When CeSH (space group P6_3/mmc) (on the lattice of CeSeH) is calculated with MGGAC, the density of states within about 0.2 eV of the Fermi level is 1.857 states/eV per atom, the spin polarisation near the Fermi level is 100 % and the largest spin moment on one atom is 1.008 μB. When RuNb3CN3 (space group Pm) (on the lattice of Mo3RuCN3) is calculated with r²SCAN+SOC, the density of states within about 0.2 eV of the Fermi level is 0.310 states/eV per atom. We ran LDA on MgPtAl5 (space group P4/mmm) and found that its density of states within about 0.2 eV of the Fermi level is 0.347 states/eV per atom. When Au2RhSc (space group P4/mmm) (+3% uniaxial strain along [110], other dimensions held) is calculated with mBEEF, the density of states within about 0.2 eV of the Fermi level is 0.135 states/eV per atom, the energy relative to the unstrained cell is 7.956 meV/atom and the uniaxial stress, positive in tension is 5.633 GPa.